DFT results

[DFT-r2SCAN] TiO2 in P3_221, trigonal (remark: doubtful): hole effective mass (harmonic mean over directions) = 1.735 mₑ [observed: TiO2 (anatase, I41/amd): hole mass 0.8 m_e]
[WC] LiNbO3-type MgSiO3, (0001) plane strained biaxially by +2.4%, remaining dimensions unchanged: hole effective mass (harmonic mean over directions) = 1.846 mₑ
[DFT-PBE] GaAlN2 in P3m1, trigonal, +1.5% (0001) biaxial strain: hole effective mass (harmonic mean over directions) = 0.593 mₑ
[rev-vdW-DF2] CdGeO2 in P4mm, tetragonal, at 1 gigapascals (remark: doubtful: it relaxed to a cell whose proportions differ from the given one's by over 8%): hole effective mass (harmonic mean over directions) = 1.107 mₑ
[DFT-PBE] ZnSiN2 in R3m: hole effective mass (harmonic mean over directions) = 0.530 mₑ, VRH shear modulus G = 90.25 GPa, E_VRH = 229.6 GPa, elastic stiffness coefficient c11 = 313.4 GPa, elastic stiffness coefficient c12 = 109.9 GPa
[DFT-r2SCAN] MgZnSi2O6 in C2/c, monoclinic, under +1.5% shear between [100] and [010] (remark: doubtful): hole effective mass (harmonic mean over directions) = 4.775 mₑ
[LAK] Zr3GeO8 in Pmmm, orthorhombic, +2% uniaxial deformation along [010]: hole effective mass (harmonic mean over directions) = 2.217 mₑ, strain energy = 5.022 meV atom⁻¹, uniaxial normal stress (compression negative) = 6.747 GPa
[DFT-r2SCAN] delafossite InCuO2 in R-3m, rhombohedral, at 1.5 gigapascals (remark: doubtful): hole effective mass (harmonic mean over directions) = 3.178 mₑ